Simulation summary

Task: estimate the r²SCAN+rVV10 on rescaled rev-vdW-DF2 geometries result for a layer of atomic F on the N-terminated ε-TaN(10-11) surface (9.5 F atoms/nm²) (remark: the same calculation in rev-vdW-DF2 missed its lab check on pure metals).
Answer: reaction energy per F atom for HF(g) → F* + ½ H₂(g), negative if exothermic -2.07 eV

Q: What does rev-vdW-DF2 give for the F/Ru(101̄0) adlayer (10.1 F atoms/nm²) (remark: this method missed its lab check on pure metals)?
A: The reaction energy per F atom for HF(g) → F* + ½ H₂(g), negative if exothermic is -0.42 eV.